{"formula": "As1 Cr1 S2", "sg": "C2/m", "xc": "r2SCAN meta-GGA", "average As-site bond length (2 nearest neighbors) [Å]": 2.521}
{"formula": "C14H18Ag2Cl4As2", "sg": "C2/m", "xc": "r2SCAN+D3(BJ)", "average As-site bond length (2 nearest neighbors) [Å]": 1.874}
{"formula": "As2 Au2 Na1 Rb3", "sg": "Pm", "xc": "HSE06 hybrid DFT", "average As-site bond length (2 nearest neighbors) [Å]": 2.500}
{"formula": "C4H9As7", "sg": "P21/m", "xc": "rVV10", "average As-site bond length (2 nearest neighbors) [Å]": 2.102}